Simulation summary

Compound, Symmetry, System, Method, Formation energy [eV per atom]
Ba2Mg3F10, C2/m, -, r2SCAN+rVV10, -4.0
Zr18Se35, P3m1, no spin, r²SCAN, -1.5
In2Sc6O, P-3m1, -, r2SCAN+rVV10, -1.1
Sc5CN4, I4/m, -, r2SCAN+rVV10, -1.8